Calculated properties

Mo₂C (space group Pbcn), ζ-Fe₂N-type structure (a < c < b), uniaxial tension along [001], other stresses relaxed by r2SCAN (remark: past the first instability in r2SCAN) → volume change (at 15% tensile strain) 6.5 %, volume change (at 17.5% tensile strain) 7.5 %, volume change (at 20% tensile strain) 8.4 %, volume change (at 22.5% tensile strain) 9.2 %, volume change (at 25% tensile strain) 10.0 %, volume change (at 27.5% tensile strain) 10.6 %